Computed values

Formula, Symmetry, Case, Functional, Remark, Result
monoclinic HfO2, -, "complex of a substitutional indium impurity at the hafnium site and a substitutional aluminum impurity at the hafnium site (In_Hf–Al_Hf), charge -1, spin 1/2, about C1 symmetry, nucleus: Al with 6 O at 1.84 to 2.18 Å, part of the defect, 1.87 Å from the atom with the most spin", r2SCAN on HSE06 geometries, this charge is never the stable one; the isotropic part lacks core polarization, ²⁷Al Fermi contact coupling A_iso -14.3 MHz; ²⁷Al dipolar hyperfine coupling b (A_∥ = a_iso + 2b) 0.81 MHz
polar Pca2₁ phase of Hf0.5Zr0.5O2 with 18.8 cat.% Ho and compensating vacancies on 4.69% of O sites, -, "unstressed, one Hf13Zr13Ho6O61 special quasi-random structure, single-domain, long axis labelled 1, positive 3 along the polarization relative to the fluorite parent phase", DFT-LDA, not checked against measurements; the polar phase is strongly distorted; a more distorted form of the stress-free polar phase is lower, elastic constant C44 57 GPa; elastic constant C55 59 GPa; elastic constant C66 78 GPa
Si(OH)3–NHSi(NH2)3 molecule in water, -, "unreacted, with the bond to be attacked shown as a dash", B3LYP-D4/C-PCM, -, Si–N distance to the leaving group 1.709 Å
"Ga+Gd co-substituted rocksalt AlN (cation-site fractions: 4.17% Ga, 4.17% Gd)", -, "no applied stress, one SQS realization with cell contents Al44Ga2Gd2N48", DFT (PBEsol), the same calculation in r2SCAN+rVV10 missed its lab check, ΔE vs. wurtzite (B4) 283.0 meV per formula unit
ZrC, "Fm-3m, No. 225", "solute Ni atoms, rich limits from the elemental reference phases or the onset of spontaneous vacancy formation, neglecting secondary compound phases", PBEsol on r2SCAN geometries, the same calculation in r2SCAN missed its lab check; this route is in doubt, "activation energy for Zr-vacancy-mediated diffusion at equilibrium under Zr-rich conditions, referenced to the most stable site 12.48 eV; activation energy for Zr-vacancy-mediated diffusion at equilibrium under C-rich conditions, referenced to the most stable site 9.57 eV"
alpha-cristobalite SiO2 (101) surface carrying 4.9 × 10¹⁴ single silanols/cm², -, "band of the bend of OH bonded to Si (mixed with the Si-O stretch of OH bonded to Si; motion of the slab's own bonds; the higher in wavenumber of 2 such; 2 modes per cell) at the reacting site after the step Y-O-H* + HfCl4 → Y-O-HfCl3* + HCl (earlier: YCp3 binds at O-H and loses Cp as CpH, then H2O replaces the grafted group's Cp with OH, releasing CpH (twice)), lateral cell size 1.6 nm²", r2SCAN+rVV10, "such values missed their lab check in r2SCAN+rVV10; one OH had gained or lost an atom beforehand, which the equation doesn't show; the product may have lower forms", intensity-weighted mean harmonic frequency 956 cm⁻¹
clean Si0.5Ge0.5(100)-p(2×2) with buckled dimers, -, "Cl atom (in Cl5Si2; bonded to Si; Cl-Si 2.10 Å) of reacted Si2Cl6 (split into Cl5Si2 (on Ge) and Cl (on Si)), θ = 0.82 nm⁻²", PBEsol ΔSCF on r2SCAN+rVV10 geometries, "its lab check passed, but had no case like this; one random arrangement of the alloy; other products may be lower", "Cl 2p3/2 binding energy (referenced to the vacuum level of the adsorbate-free surface, calibrated to one measured line) 205.07 eV"
SiO2 on Si3N4, -, Si atom (bonded to 3 N at 1.75 to 1.79 Å and 1 Si at 2.42 Å; 1.5 Å from the defect's centre; 0.5 Å into the amorphous Si3N4 from the interface) at an O vacancy (charge -1; spin moment 1 μB; 0.3 Å into the amorphous Si3N4 from the interface) in a stack, PBEsol ΔSCF on HSE06 geometries, atoms' shifts narrowly missed their lab check; one small model of the interface; the carrier is trapped on other atoms nearby; the frozen core made Si's shifts 12% too large in test molecules, "Si 2p ΔBE (initial-state part, ref. mean BE inside a-Si3N4 without the defect) -0.33 eV; Si 2p final-state shift, referenced to the mean peak position in the interior of the pristine amorphous Si3N4 -0.18 eV"